{"compound": "RhSn4", "space_group": "C2/m", "system": "neutral V_{Sn} defect, periodic cell with 30 atoms", "method": "PBEsol", "average DOS within approximately ±0.4 eV of the Fermi level [states/eV per atom]": 0.446}
{"compound": "Y3Cu2Zn4", "system": "thin film exposing the (001) face, approximately 8 Å thick, indexed in the unit cell of the ordered structure", "method": "HSE12s", "calculated bandgap energy [eV]": 0.00}